First-principles data

## a 3-atom Ni cluster on Si(111), with one CH3 on each top Si atom, lowest form found, unreacted with the surface
rev-vdW-DF2 results
remark: the same calculation in r2SCAN+rVV10 missed its lab check; an atom lies within the surface; the flat form isn't level
binding energy per atom against isolated adatoms (positive if bound): 0.17 eV
energy per atom relative to the bulk metal: 0.64 eV

## clean (110) surface of RuAl, Cl atom (in Cl3MoO; bonded to Mo, and to Al and Ru of the surface) of reacted MoOCl4 (split into Cl3MoO (on Al and Ru) and Cl (on Al and Ru)), coverage 1.00 × 10¹⁴ cm⁻²
PBEsol ΔSCF on r²SCAN+rVV10 geometries results
remark: its lab check passed, but had no case like this; other products may be lower
core-level Cl 2p3/2 binding energy (from the Fermi level, calibrated to one measured line): 198.64 eV

## aqueous conversion of [ReO3(H3SiO4)(H2O)2] (distorted octahedral, singlet, ligand bound by 1 O, protonated at O ×3) to [ReO3(H3SiO4)] (tetrahedral, singlet, ligand bound by 1 O, protonated at O ×3), balanced by liquid water; ligand, in any protonation state: silicate
PBE0-D3(BJ)/SMD//B3LYP-D4 with no outer waters results
remark: not checked against measurements
standard Gibbs energy change at 25 °C: -28.3 kJ/mol

## gaseous Sn(CF3)4
PBE0-D3(BJ) results
Sn-C distance (centre to ligand): 2.208 Å
intrinsic atomic orbital charge on the central Sn: 0.91 e
Bader charge on the central Sn: 1.59 e

## hexagonal SrNi₂Al₉ (P6/mmm), crystal structure from r2SCAN
r²SCAN + spin-orbit coupling results
ballistic conductance per area (across the (0001) plane): 0.434 ×10¹⁵ S/m²
ballistic conductance per area (across the (10-10) plane): 0.363 ×10¹⁵ S/m²
ballistic conductance per area (across the (11-20) plane): 0.364 ×10¹⁵ S/m²
ballistic conductance per area (across the (10-11) plane): 0.425 ×10¹⁵ S/m²

## Cu impurity at the hcp Ru (112̄2)[11̄00] symmetric tilt GB, substituted for Ru, areal solute concentration 4.23 atoms/nm²
PBEsol + Landauer transport results
remark: the same calculation in r2SCAN missed its lab check on pure metals' clean boundaries; may not be converged
specific resistance added to the clean boundary's: 0.194 fΩ m²
specific resistance: 0.587 fΩ m²
mean electron reflection probability: 49.5 %
Landauer conductance per area: 0.8429 ×10¹⁵ S/m²

## Ni2Al3 (P-3m1), Ni vacancy
DFT-PBEsol results
remark: the same calculation in r2SCAN missed its lab check on diffusion in compounds
migration barrier (in the basal plane): 2.41 eV
activation energy of diffusion, formation plus migration (in the basal plane, stoichiometric crystal at 300 °C): 3.12 eV
migration barrier (along c): 2.62 eV
activation energy of diffusion, formation plus migration (along c, stoichiometric crystal at 300 °C): 3.34 eV

## Mn substituting for Al at the (112)[1-10] symmetric tilt grain boundary in θ-CuAl2, 1.21 solute atoms per nm²
LDA + Landauer transport results
remark: the same calculation in r2SCAN missed its lab check on pure metals' clean boundaries; may include another fault beside the boundary; a lower structure may exist; what a magnetic solute adds depends strongly on the functional; may not be converged
specific resistance of one spin channel alone (spin up): 1.06 fΩ m²
specific resistance of one spin channel alone (spin down): 1.38 fΩ m²

## Ag grown pseudomorphically on Au(110), 1 monolayer
r²SCAN+rVV10 results
work function: 4.25 eV
shortest distance from the first layer to substrate Au: 2.81 Å
Bader charge per atom of the first layer: 0.18 e
magnitude of the top layer's Hirshfeld spin moment per atom: 0.00 μB
top layer's d-band centre relative to the Fermi level: -4.15 eV

## clean (110) facet of W, reaction HfCl4 → HfCl3* + Cl* at a full inhibitor layer of diethyl sulfide (bound by Et2S → C2H5S* + C2H5*; 2.7 per nm²), less one molecule per cell,, simulation cell cross-section 1.48 nm²
r²SCAN+rVV10 results
remark: not checked against measurements
transition-state energy (relative to the separated reactants): -1.98 eV
activation barrier (from the adsorbed state): 0.41 eV
shift of the transition-state energy by the inhibitor (inhibited less uninhibited surface, each at its best site): 1.04 eV
reaction energy (from the separated reactants to the adsorbed products): -2.08 eV

## organosilica glass (SiCOH) with Si:CH3 = 3:1 (model composition Si₃₀C₁₀O₅₅H₃₀), reaction Si-CH3 + HF → Si-F + CH4 of one molecule with one Si-CH3 bond, attack at the Si of one SiO3C1 unit, 1.83 Å bond picked for low saddle-point energy, leaving C attached to 3 H and 1 Si at 109°, 111° and 113° to this bond
rev-vdW-DF2 on r²SCAN+rVV10 geometries results
remark: barely checked against measurements; the glass is a bond-switching model; probably about 0.2 eV too low, to judge by coupled cluster on molecules
transition-state energy (relative to the free gas and the empty glass): 1.28 eV
activation barrier (from the molecule's lowest state beside the bond): 1.56 eV

## sp²-bonded a-BN, one Ar atom, bottleneck of one cell, ring atoms: 6 B and 6 N, center to nearest atom of unperturbed glass: 1.79 Å, shortest contact: 2.42 Å for Ar–B
rev-vdW-DF2 on r²SCAN+rVV10 geometries results
remark: not checked against measurements; the glass is a bond-switching model
barrier to permeation (highest point of the easiest path through the glass, relative to the free gas): 4.26 eV
barrier to diffusion (highest point of the easiest path through the glass, relative to the lowest site): 4.60 eV

## the gas-phase reaction Mo(N(CH3)2)4 → Mo(CH3NCH2)(N(CH3)2)2 + HN(CH3)2
CCSD(T)//PBE0-D3(BJ) results
remark: the same calculation in ωB97M-V missed its lab check on main-group barriers; the products need a change of spin
activation enthalpy at 298 K (one step): 169.8 kJ/mol

## a-SiO₂ (4.1 OH/nm²), reaction O-H* + Hf(MeCp)2Me(OMe) → O-Hf(MeCp)2Me* + MeOH (Hf(MeCp)2Me(OMe) = methoxo(methyl)bis(methylcyclopentadienyl)hafnium) at a full inhibitor layer of bis(dimethylamino)dimethylsilane (bound by SiMe2(NMe2)2 + H* → SiC4H12N* + C2H7N; 2.1 per nm²), simulation cell cross-section 1.45 nm²
r²SCAN+rVV10 results
remark: not checked against measurements; one patch of a glass that a learned potential made; the slab has a lower form
transition-state energy (relative to the separated reactants): 0.48 eV
activation barrier (from the adsorbed state): 1.40 eV
shift of the transition-state energy by the inhibitor (inhibited less uninhibited surface, each at its best site): 1.29 eV
reaction energy (from the separated reactants to the adsorbed products): 0.48 eV
reaction energy (from the separated reactants to the separated products): 0.78 eV

## thermal ALD of molybdenum on Mo(110) with MoF₆ as the precursor, followed by HI and then H₂, doses: 10 Pa for 2 s then 100 Pa for 10 s then 100 Pa for 10 s, with 5 s purges
a mean-field microkinetic model on optB88-vdW//rev-vdW-DF2 (worse than guessing on published processes) results
remark: this model missed its lab check; no growth of Mo; that may be false, as this functional puts deposition too far uphill
net Mo growth per cycle (200 °C): 0.00 atoms/nm²

## gas-phase ion-pair formation e⁻ + GaMe2(SMe) → GaMe2⁺ + SMe⁻ + e⁻
r²SCAN-D4//ωB97X-D3(BJ) results
remark: not checked against measurements
thermochemical threshold energy at 0 K: 7.79 eV